Simulation summary

formula; system; theory; remark; core-level Ge 2p binding-energy shift (relative to the mean line inside the Si0.75Ge0.25 without the defect) [eV]; initial-state part of the Ge 2p shift (relative to the mean line inside the Si0.75Ge0.25 without the defect) [eV]
SiO2/strained-Si0.75Ge0.25(001) (in-plane lattice constant of Si); "Ge atom (bonded to 3 Si at 2.40 to 2.55 Å; 2.0 Å from the defect's centre; 7.3 Å into the Si0.75Ge0.25 from the interface) at a Ge vacancy (charge 0; 6.3 Å into the Si0.75Ge0.25 from the interface) in a stack"; PBEsol ΔSCF on HSE06 geometries; "atoms' shifts narrowly missed their lab check; one small model of the interface; the alloy is an ordered stand-in; not converged with the cell's size"; -0.33; -0.03